Calculated properties

At the DFT-PBE level, PbGe (F-43m) (+2.25% biaxial strain in the (110) plane, other dimensions held) shows a density of states within about 0.2 eV of the Fermi level of 0.218 states/eV per atom, a mean Fermi velocity of 7.530 10⁵ m/s, an energy relative to the unstrained cell of 8.482 meV/atom and a mean in-plane stress, positive in tension of 1.812 GPa. At the DFT (LDA) level, an ultrathin sheet of InGaSe<sub>2</sub> (+1.6% uniaxial strain along a shortest lattice vector) (remark: doubtful) shows an ionization energy of 5.9 eV.